* rhombohedral indium aluminum arsenide (In5AlAs6) in R3: r2SCAN density 5.299 g/cm³, mean distance to the nearest neighbour 2.564 Å, lattice constant a 7.371 Å, lattice constant c 20.99 Å, mean distance from the As site to its first shell of neighbours 2.589 Å
* BaPd2Au in R-3m: PET-OMAD-S (machine-learned potential) (remark: without LO-TO splitting) highest zone-center phonon 180 cm⁻¹